Calculated properties

r2SCAN+rVV10 gives Sn$_{3}$Ge$_{4}$Si$_{3}$ (R3m) (remark: doubtful: it includes the strain energy of another functional's geometry) a ΔH$_{f}$ of 0.1 eV per atom. r2SCAN predicts that ZrGeO$_{4}$ (R$\bar{3}$m) has a ΔH$_{f}$ of -2.6 eV per atom. PBE+U predicts that CdCr$_{2}$B$_{2}$O$_{7}$ (Pmn2$_{1}$) has a ΔH$_{f}$ of -2.3 eV per atom. r2SCAN predicts that PtHg$_{4}$ (Im$\bar{3}$m) has a ΔH$_{f}$ of -0.1 eV per atom. As measured, PtHg4 (Im-3m) has a formation enthalpy of -9.1 kcal/mol. PBE gives PtCoGeSi (P2$_{1}$/m) a ΔH$_{f}$ of -0.5 eV per atom. r2SCAN+rVV10 gives Sn$_{2}$PbSiO$_{8}$ (P2) a ΔH$_{f}$ of -1.9 eV per atom. rVV10 gives CdSnBr$_{4}$ (P4/nmm) a ΔH$_{f}$ of -0.8 eV per atom. PBE gives NiCu (P$\bar{6}$m2) (remark: doubtful: it includes the strain energy of another functional's geometry) a ΔH$_{f}$ of 0.1 eV per atom. r2SCAN gives Sr2SnTiO6 (P4/mmm) (started as P4/mmm) (remark: doubtful: it includes the strain energy of another functional's geometry) a ΔH$_{f}$ of -3.0 eV per atom. PBE predicts that Ir$_{2}$O$_{3}$ (Pnma) has a ΔH$_{f}$ of -0.2 eV per atom. SevenNet-l3i5 (machine-learned potential) gives Au$_{3}$VSe$_{3}$S (R3m) a ΔH$_{f}$ of -0.3 eV per atom. PBE gives MnFePtNi (Pmmm) a ΔH$_{f}$ of -0.1 eV per atom.